reaction ScCp2Cl(g) + 5/2 SiH2Cl2(g) → ScSi(s) + 3/2 SiCl4(g) + 2 CpH(g) + 3/2 H2(g) by RPBE//rev-vdW-DF2 (remark: this method missed its lab check, putting depositions too far uphill) => electronic contribution to the reaction energy 1.67 eV, ΔG_rxn (200 °C, each gas at 1 bar) 0.99 eV, ΔG_rxn (300 °C, each gas at 1 bar) 0.85 eV, ΔG_rxn (400 °C, each gas at 1 bar) 0.72 eV